compound, case, functional, remark, isotropic ²⁹Si hyperfine coupling a [MHz], axial ²⁹Si hyperfine coupling b (A∥ = a + 2b) [MHz]
4H-silicon carbide, "interstitial C complexed with a vanadium atom occupying a Si lattice site, 4H polytype, charge +2, spin 1/2, on the quasi-cubic site of Si, about Cs symmetry, nucleus: Si with 4 C at 1.87 to 1.90 Å, 4.09 Å from the atom with the most spin, mean of 2 alike", hybrid DFT (HSE06), the isotropic part lacks core polarization, -10.9, -2.23